Calculated properties

DFT (PBEsol) predicts that Ni3Sn-type ZrNi3 has a net magnetic moment of 0.0 μB/atom.

DFT (PBEsol) gives Ag as a dilute alloying solute in Ti6CN (space group No. 163) a heat of solution of Ag on Ti's site of 1.90 eV, a heat of solution of Ag on Ti's site at saturation of 2.12 eV and a change of volume by one atom of Ag on Ti's site of -0.6 Å³.

DFT (r2SCAN) predicts that a (31-1)-oriented surface of ScTiN2 (space group No. 12) (slab: large) has an adsorption energy of H by r2SCAN of 0.29 eV, an adsorption energy of OH by r2SCAN of -1.13 eV and an adsorption energy of H less that of OH by r2SCAN of 1.42 eV.

DFT (r2SCAN) predicts that TiTaC2 (space group P4/mmm) has a shear modulus of 229 GPa and a Young's modulus of 549 GPa.

DFT (r2SCAN) gives perovskite barium zirconium sulfide (space group No. 62) a bulk modulus of 76 GPa.

DFT (r2SCAN) gives Y2SiO5 (yttrium orthosilicate) (space group No. 15) a formation energy of -3.6 eV/atom.

DFT (r2SCAN) predicts that CrNiB (space group No. 62) (no spin) has a volume of 9 Å³/atom.

r2SCAN+rVV10 gives La4As3Se (space group No. 139) a density of 6.14 g/cm³, an energy above competing phases of 1 meV/atom, a cohesive energy of 5.59 eV/atom and a states at Fermi level of 0.25 per eV per atom.

r2SCAN+rVV10 predicts that La4AgO7 (space group No. 12) has a volume of 16 Å³/atom.

When Bi2Te3 (R-3m) is measured, the smallest direct gap is 0.18 eV. G0W0@r2SCAN gives rhombohedral Bi2Te3 (space group R-3m) (start: r²SCAN) a least direct gap by G0W0 from r2SCAN of 0.73 eV and an excess of the least direct gap over the band gap by G0W0 from r2SCAN of 0.00 eV.

r2SCAN+rVV10 gives Ca3Ga3N5 (space group No. 2) a net magnetic moment of 0.0 μB/atom.

hybrid DFT (HSE06) predicts that Er2TeSe2 (space group Immm) (remark: 4f levels left out) has a calculated least direct gap of 2.59 eV and a calculated band gap with spin-orbit coupling of 1.85 eV.

DFT (PBEsol) gives a (0001)-oriented surface of PtGe64 (space group No. 166) a surface energy of 1.0 J/m2.

DFT (r2SCAN) predicts that a (10-11)-oriented surface of BaCa2O3 (space group No. 164) has a surface energy of 0.6 J/m2.

DFT (r2SCAN) gives Ti2WSi2 (space group No. 127) a formation energy of -0.7 eV/atom.

DFT (r2SCAN) predicts that Ag2CuAsSe4 (space group No. 82) has a density of 5.71 g/cm³, an energy above competing phases of 20 meV/atom and a cohesive energy of 2.96 eV/atom.